Simulation summary

When Zr silicate Zr-O scission by H<sub>2</sub>O<sub>2</sub>(aq) (cluster model Zr(OSiH<sub>3</sub>)<sub>2</sub>(OH)-OSiH<sub>3</sub>, no O-O scission) (3 additional explicit water molecules, 1 M etchant, pathway in which the metal first binds the incoming group) is calculated with ωB97M-V/SMD//B3LYP-D4 (remark: this method missed its lab check; includes the metal's uptake of water; the metal may hold too few waters; forms with a further bridge, which can be much lower, were left out), the free energy of intermediate 3 with respect to the isolated reactants at 25 °C (bond not yet cleaved, metal bearing a new group other than water) is -18.8 kJ mol⁻¹, the TS4 Gibbs energy ΔG referenced to the separate reactants at 25 °C (Zr–O bond rupture) is 10.6 kJ mol⁻¹ and the relative Gibbs energy of the post-reaction complex (25 °C, separated reactants as zero) is -13.1 kJ mol⁻¹.
When aqueous HO<sub>2</sub>⁻ etching of the Ti-N bond in TiF<sub>3</sub>-NHTi(OH)<sub>3</sub>, the O-O bond of the etchant unbroken (cluster model of oxidised TiN_x surfaces) (3 additional explicit water molecules, 1 M etchant, pathway in which the metal first binds the incoming group) is calculated with PBE0-D3(BJ)/SMD//B3LYP-D4 (remark: this method missed its lab check; includes the metal's uptake of water; the metal may hold too few waters; forms with a further bridge, which can be much lower, were left out), the free energy of intermediate 3 with respect to the isolated reactants at 25 °C (bond not yet cleaved, metal bearing a new group other than water) is -157.2 kJ mol⁻¹, the TS4 Gibbs energy ΔG referenced to the separate reactants at 25 °C (Ti–N bond rupture) is -126.5 kJ mol⁻¹ and the relative Gibbs energy of the post-reaction complex (25 °C, separated reactants as zero) is -199.6 kJ mol⁻¹.
When the cleavage of the Si-N bond in Si(OH)<sub>2</sub>F-NHSiH<sub>3</sub> (Si3N4 cluster model) by aqueous HF in the presence of H<sub>3</sub>PO<sub>4</sub> (3 more waters included explicitly, 1 mol dm⁻³ etchant with its components already associated, proceeds associatively) is calculated with ωB97M-V/SMD//B3LYP-D4 (remark: this method missed its lab check), the Gibbs free energy of the third intermediate (adduct) relative to the separated reactants at 25 °C is -17.7 kJ mol⁻¹, the TS4 Gibbs energy ΔG referenced to the separate reactants at 25 °C (Si–N bond rupture) is -4.5 kJ mol⁻¹ and the relative Gibbs energy of the post-reaction complex (25 °C, separated reactants as zero) is -47.9 kJ mol⁻¹.
When the aqueous cleavage of the Si-O bond of Si(OSiH3)F2-OSiH3 (a cluster model of SiO2) by F⁻ (4 further explicit waters, etchant at 1 mol/L, associative path) is calculated with PBE0-D3(BJ)/SMD//B3LYP-D4 (remark: this method missed its lab check), the Gibbs free energy of the third intermediate (adduct) relative to the separated reactants at 25 °C is 34.1 kJ mol⁻¹ and the relative Gibbs energy of the post-reaction complex (25 °C, separated reactants as zero) is 1.9 kJ mol⁻¹.
When the aqueous cleavage of the Si-O bond of Si(OSiH3)2F-OSiH3 (a cluster model of SiO2) by HF with H3O⁺ (3 further explicit waters, etchant at 1 mol/L, its parts already together, associative path) is calculated with r2SCAN-D4/SMD//B3LYP-D4 (remark: this method missed its lab check), the Gibbs free energy of the third intermediate (adduct) relative to the separated reactants at 25 °C is 54.3 kJ mol⁻¹.
We ran ωB97M-V/C-PCM//B3LYP-D4 on HF-mediated Si–O bond scission in aqueous SiF<sub>3</sub>-OHf(OH)<sub>3</sub> (a molecular model of hafnium silicate) (3 additional explicit water molecules, 1 M etchant, associative mechanism) (remark: this method missed its lab check; includes the metal's uptake of water; the metal may hold too few waters; forms with a further bridge, which can be much lower, were left out) and found that its Gibbs free energy of the third intermediate (adduct) relative to the separated reactants at 25 °C is -78.7 kJ mol⁻¹, its free energy of the adduct INT4 relative to the isolated reactants at 25 °C is -70.8 kJ mol⁻¹, its Gibbs energy change from the separated reactants to the fifth transition state (Si–O bond rupture) at 25 °C is -49.5 kJ mol⁻¹ and its relative Gibbs energy of the post-reaction complex (25 °C, separated reactants as zero) is -60.8 kJ mol⁻¹.
When the aqueous cleavage of the Si-N bond of Si(OSiH3)2(NH2)-NHSiH3 (a cluster model of silicon oxynitride) by F⁻ with NH4⁺ (3 further explicit waters, etchant at 1 mol/L, its parts already together, associative path) is calculated with ωB97M-V/SMD//B3LYP-D4 (remark: this method missed its lab check), the Gibbs free energy of the third intermediate (adduct) relative to the separated reactants at 25 °C is 24.1 kJ mol⁻¹, the free energy of the H-transfer transition state TS4 relative to the isolated reactants at 25 °C is 27.6 kJ mol⁻¹, the free energy of the adduct INT4 relative to the isolated reactants at 25 °C is 19.6 kJ mol⁻¹, the G(TS5) − G(separated reactants) for H transfer at 25 °C is 22.9 kJ mol⁻¹, the free-energy difference at 25 °C (fifth intermediate, an adduct, minus separated reactants) is -10.5 kJ mol⁻¹ and the relative free energy of TS6 (Si-N scission, 25 °C, isolated reactants = 0) is 2.7 kJ mol⁻¹.
We ran r2SCAN-D4/SMD//B3LYP-D4 on the aqueous cleavage of the Ti-O bond of Ti(OH)F2-OTi(OH)3 (a cluster model of TiO2) by H3PO4 (3 further explicit waters, etchant at 1 mol/L, a path on which the metal first binds the new group) (remark: this method missed its lab check; includes the metal's uptake of water; the metal may hold too few waters; forms with a further bridge, which can be much lower, were left out) and found that its free energy of intermediate 3 with respect to the isolated reactants at 25 °C (bond not yet cleaved, metal bearing a new group other than water) is -36.6 kJ mol⁻¹, its TS4 Gibbs energy ΔG referenced to the separate reactants at 25 °C (Ti–O bond rupture) is -10.1 kJ mol⁻¹ and its relative Gibbs energy of the post-reaction complex (25 °C, separated reactants as zero) is -33.1 kJ mol⁻¹.
When hydrolysis of the Si–N bond in the silicon nitride cluster model SiF<sub>3</sub>-N(SiH<sub>3</sub>)<sub>2</sub> by water in aqueous solution (associative pathway in pure water, 2 extra explicit H2O) is calculated with PBE0-D3(BJ)/SMD//B3LYP-D4 (remark: this method missed its lab check), the Gibbs free energy of the third intermediate (adduct) relative to the separated reactants at 25 °C is 13.6 kJ mol⁻¹, the G<sub>rel</sub> of the 4th TS (2 hydrogen transfers, 25 °C, zero at separated reactants) is 33.2 kJ mol⁻¹, the free energy of the adduct INT4 relative to the isolated reactants at 25 °C is 8.2 kJ mol⁻¹, the Gibbs energy change from the separated reactants to the fifth transition state (Si–N bond rupture) at 25 °C is 13.3 kJ mol⁻¹ and the relative Gibbs energy of the post-reaction complex (25 °C, separated reactants as zero) is -16.4 kJ mol⁻¹.
When the cleavage of the Si–O bond in the cluster model Si(NH<sub>2</sub>)<sub>3</sub>–OSiH<sub>3</sub> of silicon oxynitride by two HF in water (3 more waters included explicitly, 1 mol dm⁻³ etchant with its components already associated, proceeds associatively) is calculated with r2SCAN-D4/SMD//B3LYP-D4 (remark: this method missed its lab check), the Gibbs free energy of the third intermediate (adduct) relative to the separated reactants at 25 °C is -115.6 kJ mol⁻¹, the TS4 Gibbs energy ΔG referenced to the separate reactants at 25 °C (Si–O bond rupture) is -43.8 kJ mol⁻¹ and the relative Gibbs energy of the post-reaction complex (25 °C, separated reactants as zero) is -94.7 kJ mol⁻¹.
We ran PBE0-D3(BJ)/SMD//B3LYP-D4 on the aqueous cleavage of the Si-N bond of SiCl(OH)2-NHSiH3 (a cluster model of nitride with leftover Cl) by HO2⁻ (keeping its O-O bond) (3 additional explicit water molecules, 1 M etchant, associative mechanism) (remark: this method missed its lab check) and found that its Gibbs free energy of the third intermediate (adduct) relative to the separated reactants at 25 °C is 9.7 kJ mol⁻¹, its TS4 Gibbs energy ΔG referenced to the separate reactants at 25 °C (Si–N bond rupture) is 15.8 kJ mol⁻¹ and its relative Gibbs energy of the post-reaction complex (25 °C, separated reactants as zero) is -32.8 kJ mol⁻¹.
We ran PBE0-D3(BJ)/SMD//B3LYP-D4 on the Si–N bond-breaking reaction between HF<sub>2</sub>⁻ and a cluster mimicking silicon nitride (Si(NHSiH<sub>3</sub>)F<sub>2</sub>-NHSiH<sub>3</sub>) under aqueous conditions (3 additional explicit water molecules, 1 M etchant, associative mechanism) (remark: this method missed its lab check) and found that its Gibbs free energy of the third intermediate (adduct) relative to the separated reactants at 25 °C is 6.5 kJ mol⁻¹.
We ran PBE0-D3(BJ)/SMD//B3LYP-D4 on the aqueous cleavage of the Si-O bond of Si(NH2)3-OSiH3 (a cluster model of silicon oxynitride) by H3PO4 with H3O⁺ (3 further explicit waters, etchant at 1 mol/L, its parts already together, associative path) (remark: this method missed its lab check) and found that its Gibbs free energy of the third intermediate (adduct) relative to the separated reactants at 25 °C is -137.5 kJ mol⁻¹, its ΔG(separated reactants → TS4) at 25 °C (H transfer with Si–O bond breaking) is -66.0 kJ mol⁻¹ and its relative Gibbs energy of the post-reaction complex (25 °C, separated reactants as zero) is -90.7 kJ mol⁻¹.
We ran LC-ωPBE-D3(BJ)/SMD//B3LYP-D4 on Zr-O bond breaking by HF(aq) in ZrO<sub>2</sub> modeled as a Zr(OH)<sub>3</sub>-OZr(OH)<sub>3</sub> cluster (6 additional explicit water molecules, 1 M etchant, pathway in which the metal first binds the incoming group) (remark: this method missed its lab check; includes the metal's uptake of water; the metal may hold too few waters; forms with a further bridge, which can be much lower, were left out) and found that its free energy of intermediate 3 with respect to the isolated reactants at 25 °C (bond not yet cleaved, metal bearing a new group other than water) is -94.3 kJ mol⁻¹ and its relative Gibbs energy of the post-reaction complex (25 °C, separated reactants as zero) is -118.1 kJ mol⁻¹.
We ran r2SCAN-D4/SMD//B3LYP-D4 on Ga silicate Ga-O scission by H<sub>2</sub>O<sub>2</sub>(aq) (cluster model Ga(OH)<sub>2</sub>(H<sub>2</sub>O)-OSi(OH)<sub>3</sub>, no O-O scission) (3 additional explicit water molecules, 1 M etchant, pathway in which the metal first binds the incoming group) (remark: this method missed its lab check; includes the metal's uptake of water; the metal may hold too few waters; forms with a further bridge, which can be much lower, were left out) and found that its free energy of intermediate 3 with respect to the isolated reactants at 25 °C (bond not yet cleaved, metal bearing a new group other than water) is 3.0 kJ mol⁻¹, its TS4 Gibbs energy ΔG referenced to the separate reactants at 25 °C (Ga–O bond rupture) is 22.9 kJ mol⁻¹ and its relative Gibbs energy of the post-reaction complex (25 °C, separated reactants as zero) is -0.4 kJ mol⁻¹.
When the Si–N bond-breaking reaction between HF<sub>2</sub>⁻ and a cluster mimicking silicon nitride (Si(NH<sub>2</sub>)<sub>2</sub>(OH)-NHSiH<sub>3</sub>) under aqueous conditions (2 additional explicit water molecules, 1 M etchant, associative mechanism) is calculated with r2SCAN-D4/SMD//B3LYP-D4 (remark: this method missed its lab check), the Gibbs free energy of the third intermediate (adduct) relative to the separated reactants at 25 °C is 22.5 kJ mol⁻¹, the ΔG(separated reactants → TS4) at 25 °C (H transfer with Si–N bond breaking) is 33.1 kJ mol⁻¹ and the relative Gibbs energy of the post-reaction complex (25 °C, separated reactants as zero) is -48.0 kJ mol⁻¹.
We ran ωB97M-V/SMD//B3LYP-D4 on the aqueous cleavage of the Si-N bond of Si(NH2)(OH)2-NH2 (a cluster model of silicon nitride) by HF with H3PO4 (3 further explicit waters, etchant at 1 mol/L, its parts already together, associative path) (remark: this method missed its lab check) and found that its Gibbs free energy of the third intermediate (adduct) relative to the separated reactants at 25 °C is -85.6 kJ mol⁻¹, its TS4 Gibbs energy ΔG referenced to the separate reactants at 25 °C (Si–N bond rupture) is -36.8 kJ mol⁻¹ and its relative Gibbs energy of the post-reaction complex (25 °C, separated reactants as zero) is -115.1 kJ mol⁻¹.
We ran ωB97M-V/SMD//B3LYP-D4 on the aqueous cleavage of the Si-N bond of SiF3-NHSi(NH2)3 (a cluster model of silicon nitride) by water (helped by H3PO4) (3 further explicit waters, etchant at 1 mol/L, associative path) (remark: this method missed its lab check) and found that its Gibbs free energy of the third intermediate (adduct) relative to the separated reactants at 25 °C is -27.2 kJ mol⁻¹, its TS4 Gibbs energy ΔG referenced to the separate reactants at 25 °C (Si–N bond rupture) is -23.5 kJ mol⁻¹ and its relative Gibbs energy of the post-reaction complex (25 °C, separated reactants as zero) is -53.8 kJ mol⁻¹.
We ran ωB97M-V/SMD//B3LYP-D4 on the aqueous cleavage of the Si-O bond of Si(OSi(OH)3)F2-OSi(OH)3 (a cluster model of SiO2) by acid hydrolysis with H3O⁺ (3 additional explicit water molecules, 1 M etchant, associative mechanism) (remark: this method missed its lab check; probably too high, as the hydronium must stay beside the bond) and found that its Gibbs free energy of the third intermediate (adduct) relative to the separated reactants at 25 °C is 71.0 kJ mol⁻¹, its TS4 Gibbs energy ΔG referenced to the separate reactants at 25 °C (Si–O bond rupture) is 73.5 kJ mol⁻¹ and its relative Gibbs energy of the post-reaction complex (25 °C, separated reactants as zero) is 51.7 kJ mol⁻¹.
We ran PBE0-D3(BJ)/SMD//B3LYP-D4 on the aqueous cleavage of the Si-N bond of Si(NHSiH3)3-NH2 (a cluster model of silicon nitride) by NH2O⁻ (3 further explicit waters, etchant at 1 mol/L, associative path) (remark: this method missed its lab check) and found that its Gibbs free energy of the third intermediate (adduct) relative to the separated reactants at 25 °C is 36.2 kJ mol⁻¹, its TS4 Gibbs energy ΔG referenced to the separate reactants at 25 °C (Si–N bond rupture) is 40.8 kJ mol⁻¹ and its relative Gibbs energy of the post-reaction complex (25 °C, separated reactants as zero) is -19.1 kJ mol⁻¹.
When the aqueous cleavage of the Si-N bond of Si(NH2)(OH)2-N(SiH3)2 (a cluster model of silicon nitride) by two HF (3 further explicit waters, etchant at 1 mol/L, its parts already together, associative path) is calculated with LC-ωPBE-D3(BJ)/SMD//B3LYP-D4 (remark: this method missed its lab check), the Gibbs free energy of the third intermediate (adduct) relative to the separated reactants at 25 °C is -37.5 kJ mol⁻¹, the G<sub>rel</sub> of the 4th TS (3 hydrogen transfers, 25 °C, zero at separated reactants) is -2.9 kJ mol⁻¹, the free energy of the adduct INT4 relative to the isolated reactants at 25 °C is -51.5 kJ mol⁻¹, the Gibbs energy change from the separated reactants to the fifth transition state (Si–N bond rupture) at 25 °C is -35.1 kJ mol⁻¹ and the relative Gibbs energy of the post-reaction complex (25 °C, separated reactants as zero) is -85.7 kJ mol⁻¹.
We ran r2SCAN-D4/SMD//B3LYP-D4 on the aqueous cleavage of the Ta-O bond of TaO(OH)2-OTaO(OH)2 (a cluster model of Ta2O5) by oxalic acid (3 further explicit waters, etchant at 1 mol/L, a path on which the metal first binds the new group) (remark: this method missed its lab check; includes the metal's uptake of water; the metal may hold too few waters; forms with a further bridge, which can be much lower, were left out) and found that its free energy of intermediate 3 with respect to the isolated reactants at 25 °C (bond not yet cleaved, metal bearing a new group other than water) is -121.9 kJ mol⁻¹, its TS4 Gibbs energy ΔG referenced to the separate reactants at 25 °C (Ta–O bond rupture) is -86.8 kJ mol⁻¹ and its relative Gibbs energy of the post-reaction complex (25 °C, separated reactants as zero) is -114.5 kJ mol⁻¹.